Crystal	Space group	Case	Method	Remark	Result
tetragonal Tl5AgO2S	P4/mmm	-	HSE06	-	theoretical band gap 0.00 eV
tetragonal Ta2Co	I4/mcm	Au_Co, site fraction 1/8	PBEsol	-	substitution energy 1.05 eV
cubic Pd3PtSn8	Pm-3m	-	r2SCAN-L	-	ΔH_f -0.32 eV per atom
LaIrNi2	R3m	Ag substituting for Ir, 1 in 8	MACE-MPA-0 (machine-learned potential)	-	substitution energy 1.11 eV
orthorhombic BaMg2O3	Immm	(100)-oriented surface, d_slab = 8.9 Å	HISS	-	theoretical band gap 4.20 eV
tetragonal Ta2NbMo3	P4/mmm	(110)-oriented surface, d_slab = 6.8 Å	PBEsol	-	work function Φ 4.70 eV
trigonal Ca2Pd4InSn	P-3m1	neutral Ca_Sn, 32-atom host supercell	TM	-	density of states within about 0.4 eV of the Fermi energy 0.475 states/eV per atom
Sc5AuAl4	P4/mmm	-	BEEF-vdW	doubtful: it includes the strain energy of another functional's geometry	ΔH_f -0.50 eV per atom